r2SCAN+rVV10 predicts that the reaction O-H* + Ru(chd)(CO)3 → O-Ru(CO)3(chd·H)* (Ru(chd)(CO)3 = tricarbonyl(1,3-cyclohexadiene)ruthenium) at a full inhibitor layer of acetic acid (bound by AcOH + OH* → C2H3O2* + H2O; 3.4 per nm²) on amorphous SiO$_{2}$ with 4.1 OH per 100 Å² of surface (slab cell with a surface area of 1.45 nm²) (remark: not checked against measurements; one patch of a glass that a learned potential made; the slab has a lower form) has an E$_{TS}$ relative to the separated reactants of 2.42 eV, an activation barrier relative to the adsorbed state of 3.16 eV, a ΔE$_{TS}$ = E$_{TS}$(with inhibitor) − E$_{TS}$(without inhibitor), best site on each surface of 2.51 eV and a ΔE, separated reactants → adsorbed products of 1.27 eV.

optB88-vdW//r2SCAN+rVV10 predicts that the reaction Hf(NEtMe)4 → C12H31HfN4* + H* (by C-H scission; Hf(NEtMe)4 = tetrakis(ethylmethylamido)hafnium) at a full inhibitor layer of acetic acid (bound by AcOH → C2H3O2* + ½ H2; 7.6 per nm²), less one molecule per cell, on pristine Ru(0001) (slab cell with a surface area of 1.57 nm²) (remark: not checked against measurements) has an E$_{TS}$ relative to the separated reactants of 0.41 eV, an activation barrier relative to the adsorbed state of 1.35 eV, a ΔE$_{TS}$ = E$_{TS}$(with inhibitor) − E$_{TS}$(without inhibitor), best site on each surface of 3.03 eV and a ΔE, separated reactants → adsorbed products of 0.29 eV.